Formula & Space group & System & Functional & Remark & Result \\
\hline
CdZnS$_2$ & Cm, no. 8 & neutral Cd monovacancy (V$_{Cd}$) (site 1 of 2), supercell of 32 atoms & GGA-PBEsol & doubtful: the moment doesn't fit the electron count, so bands are partly filled on this k-mesh & total magnetization of the cell 0.865 μB; largest single-site spin moment (m$_{max}$) 0.110 μB \\
CrRh$_7$ & Fm-3m, no. 225 & Mo-on-Cr substitution (Mo$_{Cr}$), 1/4 substitution & r²SCAN & doubtful & total magnetization of the cell 7.001 μB \\
SeO2 & P212121 & Sb substituting for Se, 1 in 8 & r²SCAN+D4 & - & total magnetization of the cell 1 μB; largest single-site spin moment (m$_{max}$) 0.141 μB \\
Ag$_2$HgSnS$_3$Se & Cm, no. 8 & P-on-S substitution (P$_{S}$) (site 1 of 2), 1/12 substitution & r²SCAN+D3(BJ)-ATM & - & total magnetization of the cell 0.990 μB; largest single-site spin moment (m$_{max}$) 0.288 μB \\
Cd$_5$HgSe$_6$ & P31m, no. 157 & Au-on-Cd substitution (Au$_{Cd}$) (site 2 of 2), 1/15 substitution & DFT-LDA & doubtful & total magnetization of the cell 0.002 μB; largest single-site spin moment (m$_{max}$) 0.000 μB \\
Al4P3As & Pmm2 & Ge substituting for Al (next to 4 P), 1 in 16 & r²SCAN & doubtful: the moment doesn't fit the electron count, so bands are partly filled on this k-mesh & total magnetization of the cell 0.783 μB; largest single-site spin moment (m$_{max}$) 0.112 μB \\
rubidium lithium molybdate & Cc, no. 9 & Cd-on-Li substitution (Cd$_{Li}$), 1/4 substitution & r²SCAN+D3(BJ)-ATM & - & total magnetization of the cell 1 μB; largest single-site spin moment (m$_{max}$) 0.158 μB \\
MgCd6ZnSe8 & P-42m & neutral Cd vacancy (site 2 of 3), 32-atom cell & TM & doubtful: the moment doesn't fit the electron count, so bands are partly filled on this k-mesh & total magnetization of the cell 1.343 μB; largest single-site spin moment (m$_{max}$) 0.190 μB \\
Al$_6$P$_2$As$_3$Sb & P3m1, no. 156 & neutral Al monovacancy (V$_{Al}$) (site 5 of 6), supercell of 48 atoms & PBEsol+SOC & doubtful: the moment doesn't fit the electron count, so bands are partly filled on this k-mesh & total magnetization of the cell 0.807 μB; largest single-site spin moment (m$_{max}$) 0.240 μB; maximum absolute local orbital moment 0.002 μB \\
HfZr$_2$S$_6$ & - & Sb-on-Hf substitution (Sb$_{Hf}$) in a sheet, 1/4 substitution & r²SCAN & - & total magnetization of the cell 0.996 μB; largest single-site spin moment (m$_{max}$) 0.139 μB \\
Cs2GeAs2 & Ibam & Te substituting for As, 1 in 12 & r²SCAN & - & total magnetization of the cell 1 μB; largest single-site spin moment (m$_{max}$) 0.114 μB \\
ε-InSe & P-6m2 & Co substituting for In (site 2 of 2), 1 in 16 & r²SCAN+D3(BJ) & - & total magnetization of the cell 2 μB; largest single-site spin moment (m$_{max}$) 2.158 μB \\
Sn$_6$GeSi$_5$ & P3m1, no. 156 & neutral Sn monovacancy (V$_{Sn}$) (site 3 of 6), supercell of 36 atoms & DFT-LDA & doubtful & total magnetization of the cell 0.247 μB; largest single-site spin moment (m$_{max}$) 0.029 μB \\
Cs$_2$MoF$_5$ & P4/mmm, no. 123 & neutral native Cs interstitial (Cs$_{i}$), supercell of 32 atoms & HSE & doubtful & total magnetization of the cell 0.000 μB; largest single-site spin moment (m$_{max}$) 2.681 μB \\
3C-silicon carbide & F-43m, no. 216 & vanadium-on-Si substitution, with 12.5% vanadium & GGA-PBEsol & - & total magnetization of the cell 1 μB; largest single-site spin moment (m$_{max}$) 0.749 μB \\
calcium hexafluorotitanate & R-3, no. 148 & In-on-Ti substitution (In$_{Ti}$), 1/4 substitution & PBEsol+U & doubtful & total magnetization of the cell 0.996 μB \\
BaCuO$_6$I & P312, no. 149 & S-on-O substitution (S$_{O}$), with 4.17% sulfur & r²SCAN+D3(BJ) & - & total magnetization of the cell 8 μB; largest single-site spin moment (m$_{max}$) 1.012 μB \\
tetragonal lanthanum vanadate & I4$_1$/amd, no. 141 & H-on-O substitution (H$_{O}$), with 12.5% hydrogen & TASK & - & total magnetization of the cell 0.999 μB; largest single-site spin moment (m$_{max}$) 1.023 μB \\
Al$_6$C$_3$N$_2$ & R-3m, no. 166 & Re-on-Al substitution (Re$_{Al}$) (next to 1 N), 1/24 substitution & HSE & doubtful & total magnetization of the cell 0.498 μB; largest single-site spin moment (m$_{max}$) 0.041 μB \\
triclinic copper tungstate & - & Hf-on-Cu substitution (Hf$_{Cu}$), 1/4 substitution & AK13 & not the ground state & total magnetization of the cell 1 μB; largest single-site spin moment (m$_{max}$) 0.345 μB \\
pyrite platinum pernitride & - & Cr-on-Pt substitution (Cr$_{Pt}$), 1/8 substitution & r²SCAN-L & doubtful: the moment doesn't fit the electron count, so bands are partly filled on this k-mesh & total magnetization of the cell 2.722 μB; largest single-site spin moment (m$_{max}$) 2.778 μB \\
Sc$_2$In$_2$GaN$_5$ & R3m, no. 160 & neutral Sc monovacancy (V$_{Sc}$) (site 1 of 2), supercell of 30 atoms & r²SCAN & doubtful: the moment doesn't fit the electron count, so bands are partly filled on this k-mesh & total magnetization of the cell 2.694 μB; largest single-site spin moment (m$_{max}$) 0.255 μB \\
zircon-type bismuth vanadate & - & W-on-vanadium substitution (W$_{V}$), with 12.5% tungsten & LDA+U & - & total magnetization of the cell 1 μB; largest single-site spin moment (m$_{max}$) 0.871 μB \\
MgVO$_3$ & Cmcm, no. 63 & Ca-on-Mg substitution (Ca$_{Mg}$), 1/6 substitution & GGA-PBEsol & - & total magnetization of the cell 6 μB; largest single-site spin moment (m$_{max}$) 0.770 μB \\